Q: What does r2SCAN on HSE06 geometries give for a substitutional iron impurity at the gallium site complexed with a substitutional chlorine impurity at the oxygen site in monoclinic Ga2O3 (charge +1, spin 5/2, on the O site with 3 Ga at a mean 1.91 Å and the Ga site with 6 O at a mean 2.00 Å, about C1 symmetry, nucleus: Cl with 2 Ga at 2.27 to 2.40 Å and 1 Fe at 2.40 Å, part of the defect, 2.4 Å from the atom with the most spin) (remark: the isotropic part lacks core polarization; in a test radical the isotropic part was over 25% off the all-electron value)?
A: The ³⁵Cl isotropic hyperfine coupling constant is 8.19 MHz and the A_aniso(³⁵Cl) (A∥ = A_iso + 2A_aniso) is 2.58 MHz.